Simulation summary

HISS+SOC gives Pb2Be4S3Se3 (P3m1, No. 156) a calculated band gap of 0.0 eV.
HSE06 gives Ti4AsInN2 (P-6m2, No. 187) a calculated band gap of 0.0 eV.
HSE06 predicts that Sc3GaN4 (I4/mmm, No. 139) (at 7.5 GPa) has a calculated band gap of 1.6 eV.
PBEsol+SOC gives W5Ru3 (Pm, No. 6) a calculated band gap of 0.0 eV.
HSE06 predicts that ilmenite-type MnSnO3 (R-3) (remark: not the ground state) has a calculated band gap of 2.3 eV.
PBEsol gives PtNi2Si4 (R-3m, No. 166) (at 9 GPa) a calculated band gap of 0.0 eV.
LDA gives CdGa2GeAs4 (I-42m) (remark: doubtful: the gap is so narrow that the bands may be crossed or inverted) a calculated band gap of 0.1 eV.
r²SCANh predicts that HfZrS4 (P2/m, No. 10) (-0.8% biaxial strain in the (001) plane) has a calculated band gap of 1.7 eV.
HSE06 predicts that CsKTl2O2 (Cm, No. 8) has a calculated band gap of 2.0 eV.
DD-RSH-CAM predicts that K2RbBiF6 (R3, No. 146) (+3% biaxial strain in the (11-20) plane) has a calculated band gap of 9.5 eV.
PBEsol+DMFT gives MnIr (Cmmm, No. 65) (remark: not the ground state) a calculated band gap of 0.0 eV.
HSE06 gives Au4Al3 (I4/mmm, No. 139) (+3.6% shear strain between [110] and [001]) a calculated band gap of 0.0 eV.
B3PW91 gives Y3Sc2GaN6 (Cmmm, No. 65) a calculated band gap of 1.7 eV.
HSE06 predicts that YLuV2O8 (I-4m2, No. 119) has a calculated band gap of 4.6 eV.
PBEsol gives MgCr2O5 (Cmcm, No. 63) (on the lattice of MgV2O5) a calculated band gap of 0.0 eV.
r²SCAN+rVV10 predicts that MoIr4Al5 (P4/mmm, No. 123) has a calculated band gap of 0.0 eV.
HSE06 predicts that BaTiF6 (R-3m, No. 166) (+2.4% uniaxial strain along [11-20]) has a calculated band gap of 6.7 eV.
BLYP predicts that HgZn3Se2Te2 (P3m1, No. 156) (+1.5% uniaxial strain along [11-20]) has a calculated band gap of 0.0 eV.
HSE06 predicts that KAuC2 (P4/mmm) has a calculated band gap of 2.7 eV.
HSE06 gives CaIrAl3 (I4mm, No. 107) a calculated band gap of 0.0 eV.
HSE03 gives BeCu2SiS4 (I-42m, No. 121) (+3% biaxial strain in the (100) plane) a calculated band gap of 2.4 eV.
r2SCAN predicts that Heusler TiCo2Al (+2% uniaxial strain along [110], other dimensions held) has a calculated band gap of 0.0 eV.
MS0 gives ScRuCo2C (P4/mmm, No. 123) a calculated band gap of 0.0 eV.
mTASK gives LaInO3 (P63/mmc) (-2.4% biaxial strain in the (0001) plane) a calculated band gap of 3.8 eV.